DFT results

With transition-state theory on r²SCAN+rVV10, we obtain for the reaction O-H* + MoO2Cl2 → O-MoO2Cl* + HCl at a full inhibitor layer of aniline (bound by aniline + OH* → C6H6N* + H2O; 3.4 per nm²), less one molecule per cell, on a-SiO2 (4.1 OH/nm²) (1.45 nm² supercell, gas pressure 10 Pa) (remark: not checked against measurements; one patch of a glass that a learned potential made; the slab has a lower form; with estimated vibrations) an Arrhenius activation energy referenced to the adsorbed state at 400 °C of 0.99 eV, a log10 of the first-order pre-exponential factor for reaction of the adsorbed species in s⁻¹ at 400 °C of 13.2, a log10 k_fwd (k_fwd in s⁻¹, adsorbed reactant) at 400 °C of 5.8, a base-10 logarithm of the reverse rate coefficient in s⁻¹ at 400 °C of 10.1 and a log10 of the fraction of impinging molecules that react at 400 °C of -6.9. Calculations on the reaction MoCl5 → MoCl4* + Cl* at a full inhibitor layer of (dimethylamino)dimethyl(octyl)silane (bound by SiMe2(nOct)(NMe2) → SiC11H26N* + CH3*; 1.3 per nm²), less one molecule per cell, on bare W(110) (1.48 nm² cell, gas at 10 Pa) with transition-state theory on rev-vdW-DF2//r²SCAN+rVV10 (remark: not checked against measurements; from a constrained structure, not a true saddle; other bonds change too; the inhibitors move aside, over an unknown barrier; with estimated vibrations) yield an Arrhenius activation energy referenced to the adsorbed state at 400 °C of 0.55 eV, a log10 k_fwd (k_fwd in s⁻¹, adsorbed reactant) at 400 °C of 9.1, a base-10 logarithm of the reverse rate coefficient in s⁻¹ at 400 °C of 7.1 and a log₁₀ of the forward reaction rate per surface site (s⁻¹) at 400 °C, back reaction ignored of 4.1. With transition-state theory on rev-vdW-DF2//r²SCAN+rVV10, we obtain for the reaction BuPO3H2 → O2P(OH)Bu* + H* (by O-H scission; BuPO3H2 = butylphosphonic acid) on bare Mo(110) (1.12 nm² cell, gas at 10 Pa) (remark: this method missed its lab check on sticking probabilities) an Arrhenius activation energy referenced to the adsorbed state at 250 °C of 0.01 eV, a log10 k_fwd (k_fwd in s⁻¹, adsorbed reactant) at 250 °C of 12.7, a base-10 logarithm of the reverse rate coefficient in s⁻¹ at 250 °C of -3.5 and a log10 of the fraction of impinging molecules that react at 250 °C of 0.0. With transition-state theory on rev-vdW-DF2//r²SCAN+rVV10, we obtain for the reaction MoF6 → MoF5* + F* (with one of the surface's O pulled off it and onto the Mo in the product's settled form) on amorphous HfO2 bearing 6.7 fluorine atoms per square nanometer (1.19 nm² supercell, gas pressure 10 Pa) (remark: this method missed its lab check on sticking probabilities; includes a rearrangement of the surface; one patch of a glass that a learned potential made; the slab has a lower form) an Arrhenius activation energy referenced to the adsorbed state at 250 °C of 0.05 eV, a log10 k_fwd (k_fwd in s⁻¹, adsorbed reactant) at 250 °C of 12.7 and a log₁₀ of the forward reaction rate per surface site (s⁻¹) at 250 °C, back reaction ignored of 4.2. Calculations on the reaction O-H* + HfCl4 → O-HfCl3* + HCl at a full inhibitor layer of (dimethylamino)trimethylsilane (bound by SiMe3(NMe2) + H* → SiC3H9* + C2H7N; 2.0 per nm²), less one molecule per cell, on β-Si3N4(0001) surface terminated with 6.0 OH nm⁻² and 6.0 NH nm⁻² (1.50 nm² supercell, gas pressure 10 Pa) with transition-state theory on r²SCAN+rVV10 (remark: not checked against measurements; from a constrained structure, not a true saddle; the slab has a lower form; with estimated vibrations) yield an Arrhenius activation energy referenced to the adsorbed state at 250 °C of 1.53 eV, a log10 of the first-order pre-exponential factor for reaction of the adsorbed species in s⁻¹ at 250 °C of 13.1, a log10 k_fwd (k_fwd in s⁻¹, adsorbed reactant) at 250 °C of -1.6 and a log10 of the fraction of impinging molecules that react at 250 °C of -2.3. With transition-state theory on rev-vdW-DF2//r²SCAN+rVV10, we obtain for the reaction O-H* + AlMe2(OiPr) → O-AlMe2* + iPrOH (AlMe2(OiPr) = isopropoxodimethylaluminium) at a full inhibitor layer of (dimethylamino)trimethylsilane (bound by SiMe3(NMe2) + H* → SiC3H9* + C2H7N; 2.7 per nm²) on amorphous Al2O3 with 7.2 OH per nm² (1.11 nm² cell, gas at 10 Pa) (remark: not checked against measurements; from a constrained structure, not a true saddle; one patch of a glass that a learned potential made; the slab has a lower form; the top may be a constrained point on the way into the layer; with estimated vibrations) an Arrhenius activation energy referenced to the adsorbed state at 250 °C of 0.97 eV, a log10 k_fwd (k_fwd in s⁻¹, adsorbed reactant) at 250 °C of 3.7, a base-10 logarithm of the reverse rate coefficient in s⁻¹ at 250 °C of 2.4 and a log10 of the fraction of impinging molecules that react at 250 °C of -10.1. With transition-state theory on HSE06-D3(BJ)//r²SCAN+rVV10, we obtain for the reaction O-H* + HfCl4 → O-HfCl3* + HCl at a full inhibitor layer of 3-hexyne (bound by hexyne + H* → C6H11*; 2.7 per nm²), less one molecule per cell, on a-TiO2 (4.1 OH/nm²) (1.46 nm² supercell, gas pressure 10 Pa) (remark: not checked against measurements; an unconfirmed saddle; one patch of a glass that a learned potential made; with estimated vibrations) an Arrhenius activation energy referenced to the adsorbed state at 250 °C of 1.07 eV, a log10 k_fwd (k_fwd in s⁻¹, adsorbed reactant) at 250 °C of 2.8 and a log10 of the fraction of impinging molecules that react at 250 °C of 0.0. Calculations on the reaction SiMe2(NMe2)2 → C6H17N2Si* + H* (by C-H scission; SiMe2(NMe2)2 = bis(dimethylamino)dimethylsilane) on bare Cu(111) surface (0.88 nm² supercell, gas pressure 10 Pa) with transition-state theory on optB88-vdW//r²SCAN+rVV10 (remark: r2SCAN+rVV10 missed its lab check on sticking probabilities) yield an Arrhenius activation energy referenced to the adsorbed state at 250 °C of 0.84 eV, a log10 k_fwd (k_fwd in s⁻¹, adsorbed reactant) at 250 °C of 6.7, a base-10 logarithm of the reverse rate coefficient in s⁻¹ at 250 °C of 11.7 and a log10 of the fraction of impinging molecules that react at 250 °C of -4.8. With transition-state theory on r²SCAN+rVV10, we obtain for the reaction HfCl4 → HfCl3* + Cl* at a full inhibitor layer of benzaldehyde (bound by benzaldehyde → C7H5O* + ½ H2; 2.5 per nm²), less one molecule per cell, on bare Ru(0001) surface (1.57 nm² supercell, gas pressure 10 Pa) (remark: not checked against measurements; an unconfirmed saddle; the inhibitors move aside, over an unknown barrier; with estimated vibrations) an Arrhenius activation energy referenced to the adsorbed state at 250 °C of 0.96 eV, a log10 of the first-order pre-exponential factor for reaction of the adsorbed species in s⁻¹ at 250 °C of 13.1, a log10 k_fwd (k_fwd in s⁻¹, adsorbed reactant) at 250 °C of 3.9 and a log₁₀ of the forward reaction rate per surface site (s⁻¹) at 250 °C, back reaction ignored of 3.7. With transition-state theory on r²SCAN+rVV10, we obtain for the reaction AcOH → OAc* + H* (by O-H scission, with further changes of bonds; AcOH = acetic acid) on clean TiSi2(001) with the C54 structure (1.57 nm² supercell, gas pressure 10 Pa) (remark: this method missed its lab check on sticking probabilities; includes a rearrangement of the surface; other bonds change too; the slab has a lower form) an Arrhenius activation energy referenced to the adsorbed state at 250 °C of 0.72 eV, a log10 of the first-order pre-exponential factor for reaction of the adsorbed species in s⁻¹ at 250 °C of 13.0 and a log10 k_fwd (k_fwd in s⁻¹, adsorbed reactant) at 250 °C of 6.1. Calculations on the reaction [C4H7O]* + Mo(NtBu)2(NMe2)2 → NMe2* + [C4H7O]Mo(NtBu)2(NMe2)* (Mo(NtBu)2(NMe2)2 = bis(tert-butylimido)bis(dimethylamido)molybdenum) at a full inhibitor layer of butanal (bound by butanal → C4H7O* + ½ H2; 5.6 per nm²), less one molecule per cell, on bare TiN(100) (1.78 nm² cell, gas at 10 Pa) with transition-state theory on optB88-vdW//r²SCAN+rVV10 (remark: not checked against measurements; an unconfirmed saddle; with estimated vibrations) yield an Arrhenius activation energy referenced to the adsorbed state at 250 °C of 2.25 eV, a log10 k_fwd (k_fwd in s⁻¹, adsorbed reactant) at 250 °C of -13.1 and a log10 of the fraction of impinging molecules that react at 250 °C of -23.5. With transition-state theory on rev-vdW-DF2//r²SCAN+rVV10, we obtain for the reaction O-H* + Ru(tmm)(CO)3 → O-Ru(CO)3(tmm·H)* (Ru(tmm)(CO)3 = tricarbonyl(trimethylenemethane)ruthenium) at a full inhibitor layer of (dimethylamino)trimethylsilane (bound by SiMe3(NMe2) + H* → SiC3H9* + C2H7N; 2.8 per nm²), less one molecule per cell, on Cu2O(100) with 5.6 bridging OH per nm² (a model of copper's native oxide) (1.43 nm² cell, gas at 10 Pa) (remark: not checked against measurements; with estimated vibrations) an Arrhenius activation energy referenced to the adsorbed state at 250 °C of 1.32 eV, a log10 k_fwd (k_fwd in s⁻¹, adsorbed reactant) at 250 °C of 0.1, a base-10 logarithm of the reverse rate coefficient in s⁻¹ at 250 °C of 8.4 and a log₁₀ of the forward reaction rate per surface site (s⁻¹) at 250 °C, back reaction ignored of -8.7.